[PBE] Cs3BP2 (Immm, orthorhombic): calculated minimum direct energy gap = 1.52 eV
[r2SCAN+U] KAgV2O6 (C2/c, monoclinic): calculated minimum direct energy gap = 2.30 eV
[HSE06] InF3 (R-3c): calculated minimum direct energy gap = 6.32 eV, D_calc = 4.33 g/cm³, formation energy with respect to competing phases = -892 meV/atom [measured: band gap 8.2 eV, density 4.39 g/cm³ (hexagonal, 298 K)]
[HSE06] Na2NiF6 (P321, trigonal): calculated minimum direct energy gap = 4.73 eV, D_calc = 3.00 g/cm³
[HSE06] Tl2Hg3Ge2Se8 (P222): calculated minimum direct energy gap = 1.85 eV
[HSEsol] orthorhombic cesium tin tribromide: calculated minimum direct energy gap = 1.04 eV, calculated SOC-corrected band gap = 0.73 eV, D_calc = 4.32 g/cm³, formation energy with respect to competing phases = -8 meV/atom
[r2SCAN+U] Na2FeF6 (P42/mnm, tetragonal): calculated minimum direct energy gap = 0.70 eV
[HSE06] Sr2SnTe3 (P-3m1): calculated minimum direct energy gap = 1.86 eV
[HSE06] RbCoO2 (P4/nmm, tetragonal): calculated minimum direct energy gap = 3.36 eV
[HSE06] HfZr2O6 (P42/nmc, tetragonal): calculated minimum direct energy gap = 5.86 eV
[HSE06] tetragonal CsAgCl2: calculated minimum direct energy gap = 3.99 eV, D_calc = 3.96 g/cm³
[r2SCAN] dimanganese trioxide (Mn2O3) (C2/c, monoclinic): calculated minimum direct energy gap = 0.89 eV [measured: Mn2O3 (ζ, perovskite, P-1): band gap 0.45 eV (direct)]
[r2SCAN+rVV10] Fe4Br2Cl13 (P-1, triclinic): calculated minimum direct energy gap = 0.77 eV
[PBE] Li3LaAs2 (C2/m, monoclinic), spin-unpolarized: calculated minimum direct energy gap = 0.33 eV
[PBE] KLuHf2O6 (P21/m, monoclinic): calculated minimum direct energy gap = 4.38 eV
[PBE] Fe5Al3O12 (P1, triclinic): calculated minimum direct energy gap = 0.54 eV
[HSEsol] RbPb2ClF4 (Amm2, orthorhombic): calculated minimum direct energy gap = 4.70 eV, D_calc = 5.92 g/cm³, formation energy with respect to competing phases = 28 meV/atom
[r2SCAN] PtSiS (Pbca, orthorhombic): calculated minimum direct energy gap = 1.64 eV
[HSE06] chalcopyrite CuGaS2 (I-42d): calculated minimum direct energy gap = 2.20 eV [measured: band gap 2.38 eV (chalcopyrite, 298 K)]
[HSEsol] Rb2ZnI4 (P21/m): calculated minimum direct energy gap = 4.17 eV, calculated SOC-corrected band gap = 3.89 eV, D_calc = 4.09 g/cm³, formation energy with respect to competing phases = -22 meV/atom
[PBE] Cs2TlLuF6 (Fm-3m, cubic): calculated minimum direct energy gap = 5.07 eV
[HSE06] Na2Ba2SnO5 (P4/mmm): calculated minimum direct energy gap = 3.50 eV
[HSE06] Ag3VS4 (P-43m): calculated minimum direct energy gap = 1.97 eV
[HSE06] NaBeP (P213): calculated minimum direct energy gap = 2.31 eV